Simulation summary

NiPtCd<sub>2</sub>Al<sub>8</sub> (P2/m) by WC -> heat of formation -0.2 eV per atom